First-principles data

According to r²SCAN, a neutral sulfur vacancy in a sheet of S1 Se1 Sn1 (supercell size: 36 atoms, reference: pure elements) (remark: doubtful: it includes the strain energy of another functional's geometry) has a defect formation enthalpy ΔHf of 1.74 eV. According to LAK, a neutral H interstitial in Ge3Si in P-6m2 (32-atom cell, Si-rich) (remark: doubtful: it includes the strain energy of another functional's geometry) has a defect formation enthalpy ΔHf of 1.98 eV. At the r²SCAN level, a neutral Ca-on-Sr antisite in SrCaSi in Pnma (24-atom cell, from the pure elements) shows a defect formation enthalpy ΔHf of 0.08 eV. At the GGA-PBEsol level, a neutral O interstitial in GaAlO3 in R3 (40-atom cell, from the pure elements) shows a defect formation enthalpy ΔHf of 2.22 eV. According to GGA-PBE, a neutral strontium vacancy in tausonite (SrTiO3) (supercell size: 40 atoms, reference: pure elements) has a defect formation enthalpy ΔHf of 8.29 eV. According to SevenNet-0 (machine-learned potential), the neutral lithium interstitial in Cu1 O2 Zn1 in P3m1, no. 156 (supercell size: 36 atoms, reference: pure elements) has a defect formation enthalpy ΔHf of -1.94 eV. According to GGA-PBE, neutral germanium on the tin site in ordered Sn0.25Ge0.75 in P6_3mc, no. 186 (32-atom cell, Sn-rich growth conditions) (remark: doubtful: it includes the strain energy of another functional's geometry) has a defect formation enthalpy ΔHf of -0.38 eV. At the PET-OMat-S (machine-learned potential) level, a neutral aluminum vacancy (next to 11 Al, 2 Cu and 2 Pt) in Al8 Cu2 Pt1 Ru1 in C222, no. 21 (supercell size: 36 atoms, reference: pure elements) shows a defect formation enthalpy ΔHf of 0.88 eV. At the r²SCAN level, a neutral antimony vacancy (next to 1 Al and 3 Ga) in ordered Ga0.8Al0.2As0.4Sb0.6 in R3m, no. 160 (supercell size: 30 atoms, reference: pure elements) (remark: doubtful: it includes the strain energy of another functional's geometry) shows a defect formation enthalpy ΔHf of 3.23 eV. According to r²SCAN, neutral zinc on the cadmium site in Cd1 Te3 Zn2 in P3m1, no. 156 (supercell size: 24 atoms, reference: pure elements) has a defect formation enthalpy ΔHf of -0.09 eV. According to PBEsol+D3, the neutral bismuth self-interstitial in Bi1 Cl1 Te1 in P6_3mc, no. 186 (-1% biaxial strain in the (0001) plane of the ordered structure, 24-atom supercell, referenced to the pure elements) (remark: doubtful: it includes the strain energy of another functional's geometry) has a defect formation enthalpy ΔHf of 1.54 eV. At the LAK level, a neutral iridium vacancy in Ir1 O4 Ti1 in P-42_1m, no. 113 (supercell size: 24 atoms, reference: pure elements) (remark: doubtful: it includes the strain energy of another functional's geometry) shows a defect formation enthalpy ΔHf of 4.76 eV. According to PBE+D3(BJ), a neutral gallium vacancy in ordered AuAl1.25Ga0.75 in P-43m, no. 215 (supercell size: 24 atoms, reference: pure elements) (remark: doubtful: it includes the strain energy of another functional's geometry) has a defect formation enthalpy ΔHf of 1.68 eV. According to optB86b-vdW, neutral silicon on the copper site in As1 Cu1 Si1 Zr1 in P4/nmm, no. 129 (supercell size: 32 atoms, reference: pure elements) (remark: doubtful: it includes the strain energy of another functional's geometry) has a defect formation enthalpy ΔHf of 2.07 eV. According to PBE+D4, a neutral S interstitial in CdZnS2 in P3m1 (32-atom cell, from the pure elements) (remark: doubtful: it includes the strain energy of another functional's geometry) has a defect formation enthalpy ΔHf of 1.47 eV. At the PET-OMAD-S (machine-learned potential) level, a neutral Al vacancy (next to 2 Ag and 4 Al) in Hf4AuAgAl6 in C2/m (36-atom cell, from the pure elements) shows a defect formation enthalpy ΔHf of 2.12 eV. According to optB88-vdW, a neutral Fe vacancy in FeSbO4 in Cmmm (24-atom cell, from the pure elements) (remark: doubtful: it includes the strain energy of another functional's geometry) has a defect formation enthalpy ΔHf of 4.73 eV. At the GGA-PBEsol level, a neutral hafnium vacancy in Ba1 Hf1 S3 in I4/mcm, no. 140 (supercell size: 30 atoms, reference: pure elements) (remark: doubtful) shows a defect formation enthalpy ΔHf of 8.55 eV. According to LDA, a neutral germanium vacancy (site 6 of 6) in ordered Si0.5Ge0.5 in P1, no. 1 (24-atom cell, Ge-rich growth conditions) (remark: doubtful: it includes the strain energy of another functional's geometry) has a defect formation enthalpy ΔHf of 2.68 eV. According to LAK, a neutral arsenic vacancy in ordered AlP0.5As0.25Sb0.25 in P-42m, no. 111 (supercell size: 32 atoms, reference: pure elements) (remark: doubtful: it includes the strain energy of another functional's geometry) has a defect formation enthalpy ΔHf of 3.79 eV. According to rev-vdW-DF2, the neutral niobium self-interstitial in Nb1 Te4 W1 in P-6m2, no. 187 (supercell size: 24 atoms, reference: pure elements) has a defect formation enthalpy ΔHf of 1.21 eV. According to r²SCAN, a neutral C-on-Si antisite (3-fold site) in Si2CGe in R3m (28-atom cell, from the pure elements) (remark: doubtful) has a defect formation enthalpy ΔHf of 5.68 eV. According to GGA-PBEsol, a neutral Si vacancy (4-fold site) in Ge3Si3N8 in Imm2 (28-atom cell, from the pure elements) (remark: doubtful: it includes the strain energy of another functional's geometry) has a defect formation enthalpy ΔHf of 8.81 eV. At the SevenNet-l3i5 (machine-learned potential) level, a neutral silicon vacancy (site 2 of 3) in ordered SnGe0.5Si1.5N4 in Pm, no. 6 (supercell size: 28 atoms, reference: pure elements) shows a defect formation enthalpy ΔHf of 10.65 eV.